First-principles data

Si-N bond breaking by H2O (aqueous, Si3N4 cluster model Si(NH2)(OH)2-NHSiH3), +3 explicit H2O, pure H2O, associative
functional: PBE0-D3(BJ)/SMD//B3LYP-D4
remark: this method missed its lab check; ωB97M-V's Si-N barriers are far below those from measured etch rates
Gibbs energy barrier at 25 °C (largest rise from the reactants or any minimum reached first): 44.7 kJ/mol
log10 of the Eyring rate per bond in s⁻¹ (25 °C, in pure water): 5.0

the aqueous cleavage of the Si-Si bond of SiH(SiH3)2-SiH3 (a cluster model of silicon) by H3PO4, 3 further explicit waters, etchant at 1 mol/L, direct path with no adduct
functional: r2SCAN-D4/SMD//B3LYP-D4
remark: this method missed its lab check
Gibbs energy barrier at 25 °C (largest rise from the reactants or any minimum reached first): 145.3 kJ/mol
log10 of the Eyring rate per bond in s⁻¹ (25 °C, 1 mol/L of etchant): -12.7

Si-Br cleavage in SiH2(SiH3)-Br by F⁻ (halogen-etched Si cluster model, aqueous), extra explicit waters: 3, etchant: 1 M, mechanism: associative
functional: r2SCAN-D4/SMD//B3LYP-D4
remark: this method missed its lab check; rough, as its top isn't a saddle
Gibbs energy barrier at 25 °C (largest rise from the reactants or any minimum reached first): 30.6 kJ/mol
log10 of the Eyring rate per bond in s⁻¹ (25 °C, 1 mol/L of etchant): 7.4

Si–Si bond scission by HF2⁻ in water for the silicon model cluster Si(SiH3)2(OH)–SiH3, extra explicit waters: 2, etchant: 1 M, mechanism: associative
functional: PBE0-D3(BJ)/SMD//B3LYP-D4
remark: this method missed its lab check
Gibbs energy barrier at 25 °C (largest rise from the reactants or any minimum reached first): 80.9 kJ/mol
log10 of the Eyring rate per bond in s⁻¹ (25 °C, 1 mol/L of etchant): -1.4

cleavage of the Si–N bond of the silicon nitride cluster model Si(NHSiH3)2(OH)-NHSiH3 by NH3 in aqueous solution, extra explicit waters: 3, etchant: 1 M, mechanism: associative
functional: ωB97M-V/SMD//B3LYP-D4
remark: this method missed its lab check; ωB97M-V's Si-N barriers are far below those from measured etch rates
Gibbs energy barrier at 25 °C (largest rise from the reactants or any minimum reached first): 89.4 kJ/mol
log10 of the Eyring rate per bond in s⁻¹ (25 °C, 1 mol/L of etchant): -2.9
log10 of the second-order Eyring rate constant per bond in L mol⁻¹ s⁻¹ (25 °C, dilute limit): -2.9

the aqueous cleavage of the Ge-Si bond of Ge(SiH3)2(OH)-SiH3 (a cluster model of SiGe) by water, 3 further explicit waters, in pure water, an alternative to the lowest path found, direct path with no adduct
functional: ωB97M-V/C-PCM//B3LYP-D4
remark: this method missed its lab check; ωB97M-V's barriers for Ge and SiGe are far above those from measured etch rates
Gibbs energy barrier at 25 °C (largest rise from the reactants or any minimum reached first): 173.5 kJ/mol

Sn-N scission by HF2⁻ at an oxidized Sn nitride surface (aqueous, cluster model Sn(OH)3-NHSn(OH)3), plus 3 explicit H2O, etchant conc. 1 M, route beginning with attachment of the incoming group to the metal
functional: ωB97M-V/C-PCM//B3LYP-D4
remark: this method missed its lab check; the metal has fewer neighbors than in many solids, so may react far more easily than its film; the metal may hold too few waters; ωB97M-V's barriers on metals are below measured ones; forms with a further bridge, which can be much lower, were left out
Gibbs energy barrier at 25 °C (largest rise from the reactants or any minimum reached first): 65.6 kJ/mol
log10 of the Eyring rate per bond in s⁻¹ (25 °C, 1 mol/L of etchant): 1.3

wet-etch step in which HF in water breaks the Si-C bond of the SiC or SiCO model cluster Si(OH)3-CH2SiH3, extra explicit waters: 3, etchant: 1 M, mechanism: direct (no adduct), path: alternative to the lowest found
functional: ωB97M-V/C-PCM//B3LYP-D4
remark: this method missed its lab check
Gibbs energy barrier at 25 °C (largest rise from the reactants or any minimum reached first): 168.2 kJ/mol

the aqueous cleavage of the Si-O bond of Si(OSi(OH)3)2F-OSi(OH)3 (a cluster model of SiO2) by HF with H3O⁺, 3 further explicit waters, etchant at 1 mol/L, its parts already together, associative path
functional: r2SCAN-D4/SMD//B3LYP-D4
remark: this method missed its lab check
Gibbs energy barrier at 25 °C (largest rise from the reactants or any minimum reached first): 63.3 kJ/mol
log10 of the Eyring rate per bond in s⁻¹ (25 °C, 1 mol/L of preassociated etchant): 1.7

Si-N bond-breaking reaction in wet etching of silicon nitride by aqueous HF plus H3O⁺ (cluster model Si(NH2)(OH)2-NH2), 1 M pre-complexed etchant, +3 explicit H2O, associative route
functional: ωB97M-V/SMD//B3LYP-D4
remark: this method missed its lab check; ωB97M-V's Si-N barriers are far below those from measured etch rates
Gibbs energy barrier at 25 °C (largest rise from the reactants or any minimum reached first): 48.2 kJ/mol
log10 of the Eyring rate per bond in s⁻¹ (25 °C, 1 mol/L of preassociated etchant): 4.3

reaction in which H2O2 keeps its own O–O bond while splitting the Hf–O bond of HfF3–OSi(OH)3 (a cluster model of hafnium silicate) in water, plus 3 explicit H2O, etchant conc. 1 M, route beginning with attachment of the incoming group to the metal
functional: LC-ωPBE-D3(BJ)/SMD//B3LYP-D4
remark: this method missed its lab check; the metal has fewer neighbors than in many solids, so may react far more easily than its film; the metal may hold too few waters; ωB97M-V's barriers on metals are below measured ones; forms with a further bridge, which can be much lower, were left out
Gibbs energy barrier at 25 °C (largest rise from the reactants or any minimum reached first): 65.9 kJ/mol
log10 of the Eyring rate per bond in s⁻¹ (25 °C, 1 mol/L of etchant): 1.2

acetic acid-assisted cleavage of the Si-Si bond in the Si model cluster Si(SiH3)(OH)2-SiH3 by HF in water, 1 M pre-complexed etchant, +3 explicit H2O, associative route
functional: PBE0-D3(BJ)/SMD//B3LYP-D4
remark: this method missed its lab check
Gibbs energy barrier at 25 °C (largest rise from the reactants or any minimum reached first): 68.0 kJ/mol
log10 of the Eyring rate per bond in s⁻¹ (25 °C, 1 mol/L of preassociated etchant): 0.9